First-principles data

## Sc6Al2N in Fm-3m, neutral H interstitial, 36-atom cell
HLE17 results
density of states within about 0.4 eV of the Fermi level: 0.912 states/eV per atom

## Ag3SnSe3 in R-3, neutral Sn-on-Ag antisite defect, 28 atoms per supercell
r2SCAN+rVV10 results
density of states within about 0.4 eV of the Fermi level: 0.188 states/eV per atom

## MnFe5Co6 in Immm, neutral Mn-on-Co antisite defect (next to 6 Fe and 2 Mn), 24 atoms per supercell
DFT-PBEsol results
density of states within about 0.4 eV of the Fermi level: 0.799 states/eV per atom
spin polarisation near the Fermi level: -15.86 %
net spin moment of the cell: 53.23 μB
largest spin moment on one atom: 2.848 μB

## MgNiSi in P4/nmm
DFT-HSE06 results
density of states within about 0.4 eV of the Fermi level: 0.379 states/eV per atom

## Ca2Pd6As3 in P31m, neutral As-on-Pd antisite defect (10-fold site), 33 atoms per supercell
DFT-HSE06 results
density of states within about 0.4 eV of the Fermi level: 0.249 states/eV per atom

## LaPt4CuGa2 in R-3m
MS-PBEl results
density of states within about 0.4 eV of the Fermi level: 0.409 states/eV per atom

## HfCoGe in P-62c, neutral Co-on-Hf antisite defect, 36 atoms per supercell
DFT-r2SCAN results
density of states within about 0.4 eV of the Fermi level: 0.439 states/eV per atom
spin polarisation near the Fermi level: -0.82 %
net spin moment of the cell: 3.294 μB
largest spin moment on one atom: 1.986 μB

## ordered CaPt2Ga1.5Al0.5 in P-4m2
rev-vdW-DF2 results
density of states within about 0.4 eV of the Fermi level: 0.414 states/eV per atom

## BaPtGa3 in I4mm
optB88-vdW results
density of states within about 0.4 eV of the Fermi level: 0.494 states/eV per atom

## RuRhPt2Al4 in P4mm, neutral Al monovacancy (next to 6 Al, 4 Pt and 4 Ru), 32 atoms per supercell
DFT-PBEsol results
density of states within about 0.4 eV of the Fermi level: 0.361 states/eV per atom

## PtRh4 in I4/m
HSE12s results
density of states within about 0.4 eV of the Fermi level: 0.991 states/eV per atom

## SrRu2Ga5 in C2/m
HISS results
density of states within about 0.4 eV of the Fermi level: 0.416 states/eV per atom

## Au4AgCu2 in Pbam, neutral Cu-on-Au antisite defect (11-fold site), 28 atoms per supercell
DFT (LDA) results
density of states within about 0.4 eV of the Fermi level: 0.307 states/eV per atom

## Ta2Mo2CN in P-3m1, substitutional O impurity at the C site, substitution level 1/4
AM05 results
density of states within about 0.4 eV of the Fermi level: 0.616 states/eV per atom

## dititanium carbide (Ti2C) in I41/amd, substitutional Ta impurity at the Ti site, substitution level 1/16
DFT-r2SCAN results
density of states within about 0.4 eV of the Fermi level: 0.495 states/eV per atom

## Si2CGe in Pm, neutral Si monovacancy (site 3 of 8), 32 atoms per supercell
HSE12s results
density of states within about 0.4 eV of the Fermi level: 0.157 states/eV per atom

## Ba6RhPd2Au in R3, neutral Pd self-interstitial, 30 atoms per supercell
v2-sregTM results
density of states within about 0.4 eV of the Fermi level: 0.581 states/eV per atom

## TiMo in Pmmn, neutral Ti vacancy (next to 8 Mo and 6 Ti), 32-atom cell
DFT-r2SCAN results
density of states within about 0.4 eV of the Fermi level: 1.023 states/eV per atom

## PtNi2Si3 in R3m, neutral Si vacancy (site 1 of 3), 24-atom cell
DFT-HSE06 results
density of states within about 0.4 eV of the Fermi level: 0.316 states/eV per atom

## MoPd6Zn in P4/mmm, neutral Mo monovacancy, 32 atoms per supercell
DFT-r2SCAN results
density of states within about 0.4 eV of the Fermi level: 0.747 states/eV per atom

## UPtAl in P-62m, neutral Pt monovacancy (next to 6 Al and 3 U), 27 atoms per supercell
MS-B86bl results
density of states within about 0.4 eV of the Fermi level: 1.680 states/eV per atom
spin polarisation near the Fermi level: 60.07 %
net spin moment of the cell: 18.7 μB
largest spin moment on one atom: 2.059 μB

## WSiC2 in R3m, substitutional Ge impurity at the C site (site 3 of 8), with 3.12% germanium
optB88-vdW results
remark: doubtful: the cells may differ in a second way, such as a distortion that only some of them made, so their differences needn't come from the stated change
density of states within about 0.4 eV of the Fermi level: 0.283 states/eV per atom

## CaNi4O8 in R-3m, substitutional Fe impurity at the Ni site (site 1 of 2), substitution level 1/8
DFT-PBEsol results
remark: doubtful: the cell isn't fully relaxed
density of states within about 0.4 eV of the Fermi level: 0.601 states/eV per atom
spin polarisation near the Fermi level: -11.91 %
net spin moment of the cell: 1.922 μB
largest spin moment on one atom: 1.305 μB

## Y2Ni4ZnAs3 in P-4m2
r2SCAN+rVV10 results
density of states within about 0.4 eV of the Fermi level: 0.519 states/eV per atom

## VNi2Si3 in P-4m2, neutral Si-on-vanadium antisite defect, 24 atoms per supercell
DFT-r2SCAN results
density of states within about 0.4 eV of the Fermi level: 0.423 states/eV per atom
spin polarisation near the Fermi level: 37.53 %
net spin moment of the cell: 2.561 μB
largest spin moment on one atom: 1.394 μB

## YbAu2 in I4/mmm
DFT-PBEsol results
density of states within about 0.4 eV of the Fermi level: 5.326 states/eV per atom

## HfZr2NbN4 in P4/mmm
TM results
density of states within about 0.4 eV of the Fermi level: 0.333 states/eV per atom

## Ba2Au3Si in Pmm2, substitutional Ga impurity at the Au site (next to 2 Si), substitution level 1/12
DFT-PBEsol results
density of states within about 0.4 eV of the Fermi level: 0.534 states/eV per atom

## Cr6AlP in Pm-3, substitutional Fe impurity at the Cr site, substitution level 1/24
DFT-r2SCAN results
density of states within about 0.4 eV of the Fermi level: 0.713 states/eV per atom

## Co2AlSi2 in P-3m1, substitutional Pd impurity at the Al site, substitution level 1/6
M11-L results
density of states within about 0.4 eV of the Fermi level: 0.434 states/eV per atom

## CaYPd6 in P-6m2, neutral Pd monovacancy (site 2 of 2), 24 atoms per supercell
SCAN+rVV10 results
density of states within about 0.4 eV of the Fermi level: 0.633 states/eV per atom

## Zr3TaSi2 in Fmm2, neutral Si vacancy, 36-atom cell
DFT-r2SCAN results
density of states within about 0.4 eV of the Fermi level: 0.500 states/eV per atom